DFT results

* Hf$_{4}$NiPd$_{7}$Zn$_{4}$ (P-43m, #215): r²SCAN+rVV10 E$_{f}$ -0.64 eV/atom
* Ca10N4SeS3 (P1): SCAN (remark: doubtful: it includes the strain energy of another functional's geometry) E$_{f}$ -1.56 eV/atom
* Sn$_{3}$Hf$_{3}$C$_{4}$Ge$_{2}$ (Pmm2, #25): BEEF-vdW E$_{f}$ 0.21 eV/atom
* Ni$_{3}$Au$_{4}$ (I4/mmm, #139), moments aligned ferromagnetically: r2SCAN meta-GGA (remark: doubtful: it includes the strain energy of another functional's geometry) E$_{f}$ 0.08 eV/atom
* Mg$_{3}$Sc$_{2}$O$_{6}$ (R3m, #160): r²SCAN+rVV10 E$_{f}$ -3.30 eV/atom
* CsLiSn4Cl10 (I422): rev-vdW-DF2 (remark: doubtful: it includes the strain energy of another functional's geometry) E$_{f}$ -1.36 eV/atom
* Mn$_{2}$Fe$_{3}$Co$_{3}$ (R-3m, #166): r2SCAN meta-GGA (remark: doubtful) E$_{f}$ 0.05 eV/atom
* Mg2Cd2ZnTe5 (Cm): r2SCAN meta-GGA (remark: doubtful: it includes the strain energy of another functional's geometry) E$_{f}$ -0.75 eV/atom
* Sc4RuPd2Zn (R-3m): mBEEF E$_{f}$ -0.79 eV/atom
* NaSnF$_{2}$Br (P2$_{1}$/m, #11): r2SCAN meta-GGA E$_{f}$ -2.23 eV/atom
* Fe$_{3}$Co$_{2}$ (P-3m1, #164): DFT-LDA (remark: doubtful: it includes the strain energy of another functional's geometry) E$_{f}$ 0.35 eV/atom
* Ru8Ga (I4/mmm): PET-OMat-S (machine-learned potential) E$_{f}$ 0.05 eV/atom
* Hf$_{2}$TaZrS$_{8}$ (P3m1, #156): r2SCAN meta-GGA (remark: doubtful: it includes the strain energy of another functional's geometry) E$_{f}$ -1.64 eV/atom
* Ti2Ag5 (I4/mmm): MACE-MPA-0 (machine-learned potential) E$_{f}$ -0.04 eV/atom
* IrSe2 (P42/mnm): DFT-LDA E$_{f}$ -0.08 eV/atom
* Hf$_{4}$Pt$_{3}$Au (Pm, #6): DFT (PBEsol) E$_{f}$ -0.96 eV/atom